When Mg₂ZnP₂ (I4̄2d) is calculated with r²SCAN, the Eb (hydrogenic donor) is 30.2 meV, the effective Bohr radius of a hydrogenic donor is 18.0 Å and the static dielectric constant for point-charge screening is 13.2. When Th₂SiC (R3̄m) is calculated with r2SCAN+rVV10, the net magnetic moment μ is 0.0 μB/atom.